{"compound": "La2Ni2In", "space_group": "P4/mbm", "system": "+3.38% shear strain between [100] and [001]", "method": "GGA-PBEsol", "density of states within about 0.2 eV of the Fermi energy [states/eV per atom]": 0.655, "strain-induced change in total energy [meV per atom]": 3.159, "shear component of the stress tensor [GPa]": 1.385}
{"compound": "I2 Sr1 Ti1", "space_group": "No. 164", "system": "on the lattice of SrZrI2", "method": "DFT-LDA", "density of states within about 0.2 eV of the Fermi energy [states/eV per atom]": 0.884, "average Fermi velocity [10⁵ m/s]": 2.299, "spin polarization ratio near the Fermi energy [%]": 0.39, "maximum local spin moment [μB]": 0.228}
{"compound": "Bi1 Li2 Nb1 O6", "space_group": "No. 83", "method": "GGA-PBE", "density of states within about 0.2 eV of the Fermi energy [states/eV per atom]": 0.018}
{"compound": "Ag1 W3", "space_group": "No. 10", "system": "+3% biaxial strain in the (010) plane", "method": "AM05", "density of states within about 0.2 eV of the Fermi energy [states/eV per atom]": 0.679, "strain-induced change in total energy [meV per atom]": 36.07, "direction-averaged in-plane stress σip (positive for tension) [GPa]": 11.40}
{"compound": "FeB-type TiSi", "space_group": "No. 62", "system": "+1.5% uniaxial strain along [001]", "method": "AM05", "density of states within about 0.2 eV of the Fermi energy [states/eV per atom]": 0.314, "strain-induced change in total energy [meV per atom]": 3.017, "uniaxial stress σ (positive in tension) [GPa]": 4.259}
{"compound": "La2 Ni1 S6 Si1", "space_group": "No. 123", "system": "at 15 GPa", "method": "GGA-PBEsol", "density of states within about 0.2 eV of the Fermi energy [states/eV per atom]": 0.281}
{"compound": "hcp Co", "space_group": "No. 194", "method": "GGA-PBEsol", "remark": "doubtful", "density of states within about 0.2 eV of the Fermi energy [states/eV per atom]": 0.847}
{"compound": "O6 Ru1 Sr2 Ti1", "space_group": "No. 123", "system": "+1.6% biaxial strain in the (001) plane", "method": "GGA-PBEsol", "density of states within about 0.2 eV of the Fermi energy [states/eV per atom]": 0.390, "strain-induced change in total energy [meV per atom]": 6.926, "direction-averaged in-plane stress σip (positive for tension) [GPa]": 6.001}
{"compound": "Hf3 N4 Ti1", "space_group": "No. 12", "method": "PW91", "density of states within about 0.2 eV of the Fermi energy [states/eV per atom]": 0.382}
{"compound": "Cu1 Rh1", "space_group": "No. 65", "system": "at 12 GPa", "method": "GGA-PBEsol", "density of states within about 0.2 eV of the Fermi energy [states/eV per atom]": 1.196, "average Fermi velocity [10⁵ m/s]": 3.611}
{"compound": "Hf2 S1 Se2 Te1", "space_group": "No. 156", "system": "+1.2% biaxial strain in the (0001) plane", "method": "PBE+D3(BJ)", "density of states within about 0.2 eV of the Fermi energy [states/eV per atom]": 0.176, "strain-induced change in total energy [meV per atom]": 2.301, "direction-averaged in-plane stress σip (positive for tension) [GPa]": 1.280}
{"compound": "Hf1 O6 Pb2 Ru1", "space_group": "No. 87", "method": "revTPSS", "density of states within about 0.2 eV of the Fermi energy [states/eV per atom]": 0.279, "spin polarization ratio near the Fermi energy [%]": -98.29, "maximum local spin moment [μB]": 1.386}